DFT results

Compound; Space group; System; Functional; Remark; Result
H out-diffusion at the Al(111) surface; -; 2.0 H atoms/nm², from its most stable site 2.15 to 4.3 Å deep to that up to 2.15 Å deep; r2SCAN+rVV10 on rescaled rev-vdW-DF2 geometries; -; overall barrier (without zero-point energy) 0.38 eV
amorphous InGaZnO4; -; "O atom (bonded to 1 In and 2 Ga; 3.86 Å from the defect) at an O vacancy holding one H (charge -1; as H on metal; the missing O was bonded to 3 In and 1 Ga; nearest metals In at 2.1 Å, In at 2.3 Å, Ga at 2.4 Å, In at 2.6 Å and Ga at 3.7 Å)"; HSE06 on r2SCAN geometries; "such values missed their lab check; a learned potential made the glass; metals trap two of the electrons, and in HSE06 such forms are almost never as stable as charge +1"; quadrupole coupling C_Q of ¹⁷O 5.48 MHz
amorphous InGaZnO_x (In/Ga/Zn molar ratio 3/1/1); -; In atom (bonded to 5 O at 2.08 to 2.36 Å), defect-free, quenched sample 4; HSE06 on r2SCAN geometries; "such values missed their lab check, which had only other elements; a learned potential made the glass"; quadrupole coupling C_Q of ¹¹⁵In -183 MHz
amorphous InGaZnO_x (In/Ga/Zn molar ratio 2/1/1); -; "O atom (of a hydroxyl; neighbours Zn at 2.01 Å (which has 4 O), In at 2.29 Å (6 O), In at 2.40 Å (5 O); H at 0.993 Å; 0.99 Å from the defect) at interstitial H (charge +1; as a hydroxyl; nearest metals Zn at 2.3 Å, Zn at 2.3 Å, In at 2.6 Å, Ga at 2.8 Å and In at 3.0 Å)"; HSE06 on r2SCAN geometries; "such values missed their lab check; a learned potential made the glass"; "quadrupole coupling C_Q of ¹⁷O -4.34 MHz; field-gradient asymmetry η 0.39"
α-quartz SiO2; P3221; Al on Si's site next to F on O's site, charge +1, spin 1/2, about C1 symmetry, nucleus: F with 1 Si at 1.68 Å and 1 Al at 1.81 Å, part of the defect, 2.77 Å from the atom with the most spin; r2SCAN on HSE06 geometries; "HSE06, which gave the structure, may spread the hole too far; in a test radical the isotropic part was over 25% off the all-electron value"; "isotropic ¹⁹F hyperfine coupling a -10.9 MHz; axial ¹⁹F hyperfine coupling b (A∥ = a + 2b) 1.05 MHz"
NH₂* adlayer on Mo–Si-terminated tetragonal MoSi₂(110); -; 1.25 nm² cell; RPBE//rev-vdW-DF2; "not checked against measurements; the surface itself rearranges"; "mean formation energy per adsorbate (11.2 per nm², against NH3(g) and H2(g)) 0.22 eV; mean formation energy per adsorbate (12.8 per nm², against NH3(g) and H2(g)) 0.34 eV; mean formation energy per adsorbate (14.4 per nm², against NH3(g) and H2(g)) 0.59 eV"
P(CH₃)₃* fragmentation step giving P(CH₃)₂* + CH₃* on a θ-CuAl₂(001) slab terminated by Al; -; -; RPBE//rev-vdW-DF2; not checked against measurements; reaction energy (each species adsorbed separately) -0.29 eV
monoclinic HfO₂(-111) hydroxylated to 2.3 bridged and 2.3 terminal OH groups/nm²; -; "surface O atom (bonded to 3 Hf, and to Hf of the adsorbate; 1.3 Å below the adsorbate-free surface's top heavy atom) beside reacted Hf(NMe2)4 (split into C6H18HfN3 (on Hf and O) and C2H7N (with H from the slab, with no bond to the surface)), coverage 0.76 per nm²"; PBEsol ΔSCF on r2SCAN+rVV10 geometries; "its lab check passed, but had no case like this; other products may be lower"; "core-level O 1s binding energy (from the vacuum level of the adsorbate-free surface, calibrated to one measured line) 535.26 eV; core-level O 1s binding-energy shift (relative to the substrate's own line) -0.08 eV"